Simulation summary

LaSI (Pbca) / hybrid DFT (HSE06) / theoretical minimum direct band gap 3.10 eV